At the r²SCAN level, a two-dimensional crystal of ordered MoSe0.25S1.25Te0.5 shows a mean distance to the nearest neighbour of 2.463 Å, a height between the outermost atoms of 3.916 Å, a lattice constant a of 3.292 Å, a lattice constant b of 11.33 Å, a mean distance from S to its 3 nearest neighbours of 2.412 Å and a mean distance from Se to its 3 nearest neighbours of 2.524 Å. At the PBE+D3(BJ) level, a two-dimensional crystal of 1T-TiSe2 in P-3m1 (3 layers) shows a mean distance to the nearest neighbour of 2.542 Å, a height between the outermost atoms of 14.97 Å and a mean spacing of the layers of 5.919 Å. At the PBE+D3(BJ) level, a sheet of ZrTiSe3Te in Pm (1 layer) shows a mean distance to the nearest neighbour of 2.623 Å, a height between the outermost atoms of 3.508 Å, a lattice constant a of 3.627 Å and a lattice constant b of 6.372 Å. At the GGA-PBEsol level, the (100) surface of tetragonal WO3 in P4/ncc (10.5 Å film) shows a mean distance to the nearest neighbour of 1.797 Å, a distance between the film's outermost nuclei of 10.58 Å and a shortest distance between two atoms of 1.714 Å. According to PBE+D3(BJ), a two-dimensional crystal of 2H-TaS2 (3 layers) has a mean distance to the nearest neighbour of 2.468 Å, a height between the outermost atoms of 15.19 Å and a mean spacing of the layers of 6.024 Å. According to GGA-PBE, the (11-20) surface of θ-TaN (10.3 Å film) has a mean distance to the nearest neighbour of 2.174 Å, a distance between the film's outermost nuclei of 8.679 Å and a shortest distance between two atoms of 2.066 Å. At the GGA-PBEsol level, the (010) surface of ZrP2 in Pnma (5.2 Å film) shows a mean distance to the nearest neighbour of 2.341 Å, a distance between the film's outermost nuclei of 3.885 Å and a shortest distance between two atoms of 2.196 Å. At the GGA-PBEsol level, the (100) surface of AuCuSn8 in C222 (9.7 Å film) shows a mean distance to the nearest neighbour of 2.697 Å, a distance between the film's outermost nuclei of 8.730 Å and a shortest distance between two atoms of 2.633 Å. According to GGA-PBE, the (010) surface of MnPd4Zn in P21/m (4.1 Å film) (remark: not the ground state) has a mean distance to the nearest neighbour of 2.577 Å, a distance between the film's outermost nuclei of 2.444 Å and a shortest distance between two atoms of 2.521 Å. According to rev-vdW-DF2, a two-dimensional crystal of ordered Sn0.5Ge0.5Se in P21/m (2 layers) has a mean distance to the nearest neighbour of 2.644 Å, a height between the outermost atoms of 19.81 Å and a mean spacing of the layers of 11.36 Å. According to GGA-PBE, the (0001) surface of Pd3Zn in P63/mmc (4.5 Å film) has a mean distance to the nearest neighbour of 2.680 Å, a distance between the film's outermost nuclei of 2.259 Å and a shortest distance between two atoms of 2.680 Å. At the GGA-PBE level, the (100) surface of TlBiSSe in C2/m (22.6 Å film) shows a mean distance to the nearest neighbour of 2.947 Å, a distance between the film's outermost nuclei of 21.87 Å and a shortest distance between two atoms of 2.823 Å. At the r²SCAN level, the (001) surface of NiCoB2 in P21/m (16.0 Å film) shows a mean distance to the nearest neighbour of 1.923 Å, a distance between the film's outermost nuclei of 14.89 Å and a shortest distance between two atoms of 1.774 Å. According to GGA-PBE, a (11-20)-cut slab of InAl2N3 (about 10 Å thick (on the ordered crystal's own axes), with Y for the outermost In) has a mean distance to the nearest neighbour of 1.914 Å, a height between the outermost atoms of 8.988 Å and a distance from a replaced site to the nearest atom of the rest of the film of 2.147 Å. At the PBE+D3(BJ) level, a two-dimensional crystal of HfNbSe4 in P2/m (2 layers) shows a mean distance to the nearest neighbour of 2.618 Å, a height between the outermost atoms of 9.382 Å and a mean spacing of the layers of 6.078 Å. According to r²SCAN, the (111) surface of cubic K2PtBr6 in Fm-3m (5.8 Å film) has a mean distance to the nearest neighbour of 2.688 Å, a distance between the film's outermost nuclei of 2.889 Å and a shortest distance between two atoms of 2.489 Å.